Calculated properties

* reaction AsFCl2⁺(g) → AsFCl⁺(g) + Cl(g): ωB97M-V//ωB97X-D3(BJ) (remark: not checked against measurements) ΔE_diss(0 K) 1.25 eV
* Si0.5Ge0.5(100)(2×1) at 1 ML H coverage (one H on each dimer atom), tricarbonyl(trimethylenemethane)ruthenium adsorbed, 1.22 nm² cell, gas at 10 Pa: transition-state theory on r2SCAN+rVV10 (remark: not checked against measurements; one random arrangement of the alloy) log10 θ_eq of the intact molecule at 250 °C, neglecting reactions -9.6
* SiHF2* → SiHF* + F* on Co/Si-terminated CoSi(100): optB88-vdW//rev-vdW-DF2 (remark: the same calculation in rev-vdW-DF2 missed its lab check) transition-state energy relative to the adsorbed reactant 0.70 eV
* S replacing Al at the coincidence heterointerface of NiAl(110) and the Si-terminated (111) face of 3C-SiC, substituting for Al 1.2 Å from the interface plane, one solute atom per 1.16 nm², matched at 10:14 surface cells, rotated by 10.9°, SiC strained by 1.4% and -0.6%: r2SCAN meta-GGA (remark: not checked against measurements; an idealized interface, with no sites tried inside the SiC) segregation energy relative to a substitutional site in bulk NiAl (negative = favorable segregation) -2.02 eV
* gas-phase reaction TaF2 → TaF + F: r2SCAN-D4//PBE0-D3(BJ) (remark: a ground state's spin is unsure; spin-orbit coupling is treated only roughly; the program warned about an electronic state) reaction enthalpy for bond cleavage at 298 K 688.4 kJ mol⁻¹
* reaction Co(acac)2* → Co(CH3C(O)CHC(CH2)O)(acac)* + H* on Al/Co-terminated CoAl(110), acac: acetylacetonate: harmonic transition-state theory on RPBE//rev-vdW-DF2 (remark: the program warned about an electronic state) log10 of the backward rate constant in site⁻¹ s⁻¹ at 300 °C and unit coverages 1.8
* α-cristobalite SiO2(101) surface with 4.9 single silanol groups per nm², O atom (in CHNO; bonded to C; accepting 2 H bonds from O) of reacted HNCO (turned into CH2NO2 (with OH from the slab, on Si)), coverage 0.61 per nm²: r2SCAN on r2SCAN+rVV10 geometries (remark: other products may be lower) Q_Bader of O (ground state) -1.24 e, Bader charge on O in the core-hole state, including the charge of the hole -0.69 e, core-hole-induced increase in the adsorbate's Bader electron count (overestimates CT) 0.30
* gaseous WF5(OEt), name: ethoxopentafluorotungsten: ωB97X-D3(BJ) Hirshfeld atomic charge of W 0.93 e, lowest net atomic charge on F from Hirshfeld population analysis -0.20 e, highest q_Hirshfeld among the F atoms -0.19 e, Hirshfeld fragment charge of the ethoxido ligand 0.04 e
* aqueous HF + Sn(OH)3(OSi(OH)3) reaction that gives Si(OH)4 + SnF(OH)3, undissociated molecules at 1 mol/L in pure water, no explicit solvent: r2SCAN-D4/SMD//B3LYP-D4 (remark: checked against only a few measurements; the continuum hydrates HF too weakly) reaction free energy at 25 °C -33.4 kJ mol⁻¹
* Al(CH3)2ClF adsorbed on Al-terminated γ-TiAl(110): rev-vdW-DF2 (remark: this method missed its lab check) formation energy with Al(s), CH4(g), HCl(g), HF(g) and H2(g) as reference species -3.01 eV
* amorphous InGaZnO4 generated with a cooling rate of 270 K/ps, O atom (bonded to 1 In, 2 Ga and 1 Zn; 2.98 Å from the defect) at interstitial H (charge -1; as a hydroxyl; nearest metals Ga at 2.3 Å, Ga at 2.6 Å, In at 2.9 Å, Ga at 2.9 Å and Zn at 3.0 Å): r2SCAN meta-GGA (remark: not checked against measurements; a learned potential made the glass; metals trap two of the electrons, and in HSE06 such forms are almost never as stable as charge +1; includes a lasting rearrangement of the glass; without the cell's charged background, about 0.2 eV higher per unit of positive charge; with the core hole its sign may differ) initial-state ΔBE(O 1s) vs. the O mean in the defect-free film 0.72 eV, initial-state O 1s core-level binding energy shift relative to the same atom in the defect-free structure 0.02 eV
* single gas-phase pair of neutral Ba and Tl atoms, lowest electronic state found, spin-unrestricted: scalar-relativistic r2SCAN expectation value of S² at a separation of 1.5 Å 0.76, expectation value of S² at a separation of 1.6 Å 0.76, expectation value of S² at a separation of 1.8 Å 0.76, expectation value of S² at a separation of 2 Å 0.76, expectation value of S² at a separation of 2.2 Å 3.76, expectation value of S² at a separation of 2.4 Å 3.76